Calculated properties

Compound; Space group; System; Method; Remark; Nearest-neighbor P–N distance [angstrom]; Radial force constant of the shortest P–N pair [eV/Å²]; Phosphorus–nitrogen separation for the 2nd to 3rd closest neighbouring nitrogen atoms [angstrom]; Radial force constant k_r between P and each of the 2nd to 3rd closest neighbouring N atoms [eV/Å²]; Interatomic distance r(P–N) to the 4th closest N atom [angstrom]; P–N stretching force constant for the 4th nearest N atom [eV/Å²]
BN; F-43m, #216; P-on-B substitution, neutral; PBEsol; from a small supercell, whose images affect the defect strongly; 1.66; 23.4; 1.67; 20.9; 1.84; 3.3